DFT results

rhombohedral Fe<sub>2</sub>O<sub>6</sub>ScTi in R3; DFT-PBE (remark: not the ground state); formation energy per atom: -2.27 eV/atom
orthorhombic Ag<sub>2</sub>F<sub>5</sub>LiNa<sub>2</sub> in Imm2; DFT-PBE; formation energy per atom: -2.01 eV/atom
B2 AuZn; MACE-MPA-0 (machine-learned potential); formation energy per atom: -0.21 eV/atom; vs lab value: formation enthalpy = -46.1 kJ/mol (298 K)
tetragonal O<sub>8</sub>SiSnTi<sub>2</sub> in I-4m2; DFT-r2SCAN; formation energy per atom: -2.57 eV/atom
AsP<sub>2</sub>Si<sub>3</sub>, two-dimensional (2D) nanosheet; DFT-PBE; formation energy per atom: -0.14 eV/atom
trigonal MgO<sub>2</sub>Zn in P3m1; DFT-PBEsol; formation energy per atom: -2.10 eV/atom
HfO2 in P42/nmc; DFT-PBEsol; formation energy per atom: -3.52 eV/atom; vs lab value: HfO2 (phase not stated): formation enthalpy = -1140 kJ/mol (293 K)
ilmenite-type O<sub>3</sub>TiZn in R-3; DFT-PBE (remark: doubtful: it includes the strain energy of another functional's geometry); formation energy per atom: -2.35 eV/atom; vs lab value: formation enthalpy = -309.1 kcal/mol, or -2.681 eV/atom (298 K)
monoclinic S<sub>4</sub>Se<sub>2</sub>W<sub>3</sub> in Cm, two-dimensional (2D) nanosheet, 1 layer; rev-vdW-DF2; formation energy per atom: -0.76 eV/atom
tetragonal O<sub>6</sub>Sr<sub>2</sub>TiZr in I4/m; SevenNet-l3i5 (machine-learned potential); formation energy per atom: -3.18 eV/atom
Ta3Ge4Si2 in C222; rev-vdW-DF2; formation energy per atom: -0.24 eV/atom
TiMoTe3Se, sheet; DFT (LDA) (remark: doubtful: it includes the strain energy of another functional's geometry); formation energy per atom: -0.43 eV/atom